| Crystal | Symmetry | System | Theory | Remark | Result |
|---|---|---|---|---|---|
| TiGe3O8 | P2/m | neutral Ge-on-Ti antisite defect, vs. pure elements, 48 atoms/cell | LDA | doubtful: it includes the strain energy of another functional's geometry | formation enthalpy 4.4 eV |
| Fe3Ni2Pt4 | Imm2 | - | PET-OMat-S (machine-learned potential) | - | S-wave velocity of the polycrystalline material 2.278 km/s; elastic Debye temperature θ_D 318.6 K |
| Fe6IrGa | R-3m | neutral vacancy on the Fe sublattice (next to 4 Fe, 3 Ga and 1 Ir), vs. pure elements, 32 atoms/cell | r²SCAN | - | formation enthalpy 1.4 eV |
| Mg2CdZnO4 | I-42m | (100) surface, 11.8 Å film | PBEsol | - | calculated minimum direct band gap 0.334 eV |